Calculated properties

According to r²SCAN+rVV10, the band of the Rh-O stretch of O bonded to Mo and Rh (one mode per cell) at the reacting site after the step MoO2Cl* → MoO2* + Cl* (earlier: MoO2Cl2 dissociates at its bond to Cl) on pristine Rh(111) (in-plane cell area of 1.0 nm²) (remark: not checked against measurements; the product may have lower forms) has an I_IR per cell (E ⊥ surface) of 5.7 km/mol.
At the rev-vdW-DF2 level, the reaction Co(tmeda)Cl2* → CoCl2* + tmeda* on Si-terminated CoSi2(111) precovered with 6.1 I per nm² (1.49 nm² cell, tmeda: tetramethylethylenediamine) (remark: this method missed its lab check on clean surfaces' barriers; an adsorbed state may be short-lived; the layer rearranges into a higher form than its reference, and a lower one may exist; the search may have missed a lower arrangement of the layer; getting through the layer probably has a higher barrier) shows an activation energy from the adsorbed reactant of 0.22 eV.
At the RPBE level, Ga at the Σ9 (114)[1-10] symmetric tilt grain boundary in bcc Mo (one solute atom per 0.84 nm²) (remark: only its sign in r2SCAN was checked against measurements) shows a Rice-Wang change in work of separation per solute atom, solute at its most stable site on either fracture surface (negative if embrittling) of -1.16 eV.
According to LAK with a full core hole on r²SCAN geometries, an O atom (neighbours Ga at 1.86 Å (which has 4 O), Ga at 1.88 Å (4 O), Zn at 2.02 Å (4 O); 3.78 Å from the defect) at an O vacancy (charge 0; the missing O was bonded to 1 Ga and 2 Zn; nearest metals Zn at 1.4 Å, Ga at 1.5 Å, Zn at 2.2 Å, Ga at 3.2 Å and Ga at 3.5 Å) in amorphous GaZnO_x (Ga/Zn = 1/2) (spectral broadening 1 eV, measured ZnO peak used as the energy calibration standard) (remark: such values missed their lab check; a learned potential made the glass) has an O K-edge absorption onset at a cross section of 0.25 Mb of 532.68 eV, an O K-edge XAS centroid (528–548 eV) of 538.65 eV, an O K-edge XAS peak position (1st of 2 peaks) of 534.2 eV and a hν at the 2nd of 2 O K-edge absorption maxima of 545.8 eV.
At the binary-encounter-Bethe (BEB) theory on G0W0 levels//ωB97X-D3(BJ) level, gaseous In(EtCp)Me2 (name: (ethylcyclopentadienyl)dimethylindium) (remark: not checked against measurements) shows a k_iz (Maxwellian, T_e = 2 eV) of 1.4e-15 m³/s, a k_iz (Maxwellian, T_e = 3 eV) of 8.5e-15 m³/s, a k_iz (Maxwellian, T_e = 5 eV) of 4.7e-14 m³/s and a k_iz (Maxwellian, T_e = 10 eV) of 2.2e-13 m³/s.
According to B2GP-PLYP-D3(BJ)//ωB97X-D3(BJ), the gas-phase dissociative electron attachment e⁻ + YEt2(NH2) → YEt(NH2) + C2H5⁻ (remark: not checked against measurements) has a 0 K thermochemical threshold energy of 3.01 eV.
According to PBEsol on HSE06 geometries, a substitutional indium impurity at the tin site (InSn) in rutile SnO2 (charge 0, spin 1/2, about Cs symmetry, nucleus: Sn with 6 O at 2.04 to 2.07 Å, 4.74 Å from the atom with the most spin) has an atomic spin population (Voronoi partitioning) of -0.001 electrons.
According to optB88-vdW//rev-vdW-DF2, PF adspecies on the Al termination of NiAl(100) (remark: the same calculation in rev-vdW-DF2 missed its lab check; some starts fell apart, so it may be short-lived) has an E_form (ref. HF(g), PH3(g), H2(g)) of -2.29 eV.
At the r²SCAN+rVV10 level, an IrAl(001)/PbZr0.5Ti0.5O3(001)/IrAl(001) capacitor (P4mm film, Ir-terminated electrodes) under short-circuit boundary conditions (17 cation planes thick, ending in PbO, ordered alloy, CsCl-type IrAl strained to fit the film, abrupt single-domain model, planes counted from the interface that the polarization points away from) (remark: not checked against measurements; the electrode is strained by up to 5.7%) shows a DOS at the Fermi level in cation layer 13 of 1.3e-05 per eV per cation, a DOS at the Fermi level in cation layer 14 of 0.00059 per eV per cation, a DOS at the Fermi level in cation layer 15 of 0.00076 per eV per cation, a DOS at the Fermi level in cation layer 16 of 0.013 per eV per cation and a DOS at the Fermi level in cation layer 17 of 0.044 per eV per cation.
At the LAK on r²SCAN geometries level, an O atom (bonded to 3 In; 3.63 Å from the defect) at interstitial H (charge -1; as a hydroxyl; nearest metals In at 2.4 Å, In at 2.5 Å, In at 2.7 Å, In at 2.9 Å and Ga at 3.2 Å) in amorphous In-Ga-Zn oxide (In:Ga:Zn = 10:1:1) (remark: such values missed their lab check; a learned potential made the glass; it may ionize in a larger cell; metals trap two of the electrons, and in HSE06 such forms are almost never as stable as charge +1; includes a lasting rearrangement of the glass) shows an oxygen-17 quadrupolar coupling C_Q of 3.12 MHz.
According to ωB97M-V/SMD//B3LYP-D4 with 12 explicit outer waters, the complexation equilibrium [Bi(H2PO4)(H2O)7]²⁺ + H2PO4⁻ ⇌ [Bi(H2PO4)2(H2O)4]⁺ + 3 H2O in water (ligand, in any protonation state: phosphate) (remark: this method missed its lab check; the method's mean absolute error on like measurements is 2.5 log units) has a log10 of the complex formation constant at 25 °C of 2.4 and a Δ_rG° at 25 °C of -13.9 kJ/mol.
At the r²SCAN+rVV10 level, one Zr atom on free-standing monolayer 1H-MoTe2 with one Te vacancy in the upper face (remark: not checked against measurements; from below, a trap on the path costs more to leave; leaving the opening costs more) shows a penetration barrier from above, relative to the landing site of 4.25 eV and an out-of-plane diffusion barrier across the sheet from the bottom side, from the landing site of 0.18 eV.
According to r²SCAN+rVV10//rev-vdW-DF2, the reaction Ru(hfac)2(CO)2* + H* → Ru(hfac)(CO)2* + Hhfac* on Ru(0001) precovered with 5.0 H per nm² (1.59 nm² cell, Hhfac: hexafluoroacetylacetone (enol), hfac: hexafluoroacetylacetonate) (remark: the same calculation in rev-vdW-DF2 missed its lab check on clean surfaces' barriers; the layer rearranges into a higher form than its reference, and a lower one may exist; the search may have missed a lower arrangement of the layer; DFT didn't follow the whole path) has a reaction barrier referenced to the separately adsorbed reactants of 1.33 eV.
According to r2SCAN meta-GGA, an O atom (bonded to 3 Ga at 1.82 to 2.02 Å) in amorphous In-Ga oxide (In:Ga = 1:2) (defect-free, quenched sample 3) (remark: such values missed their lab check; a learned potential made the glass) has an oxygen-17 quadrupolar coupling C_Q of 4.86 MHz and an electric field gradient asymmetry parameter of 0.47.
At the r2SCAN meta-GGA level, the V_O + 2F defect close to the Al2O3/In0.5Ga0.5As(110) interface (0.3 Å inside the amorphous Al2O3 layer, measured from interface 1 with the upper (110) face of In0.5Ga0.5As) (remark: one site in one model; includes a wider rearrangement of the stack; not checked against measurements) shows a passivation energy referenced to molecular F2 (negative = exothermic, E_F at mid-gap of In0.5Ga0.5As) of -8.18 eV and a passivation reaction energy (negative if exothermic) from 2 HF, releasing H2 (Fermi level at mid-gap of In0.5Ga0.5As) of -2.55 eV.
At the r²SCAN on r²SCAN+rVV10 geometries level, a C atom (in C4H12NSi; bonded to 2 H, N and C; one of 2 alike) of the adsorbed product of the step SiH2(NEt2)2 → SiH2(NEt2)* + NEt2* on bare Ge(100), with buckled dimers (p(2×2)) (coverage 0.78 per nm²) (remark: the product may have lower forms) shows an initial-state Bader charge of C (no core hole) of 0.39 e, a Bader atomic charge q(C) in the core-hole final state, hole charge counted of -0.76 e and a Bader electrons gained by the adsorbate upon core-hole creation (overestimates the charge transfer) of 0.24.